Mo3Co3Al2 (R32) (at 12 GPa) was studied in PET-OMat-S (machine-learned potential) (remark: without LO-TO splitting), where its highest-frequency Γ mode without LO–TO splitting equals 357 1/cm.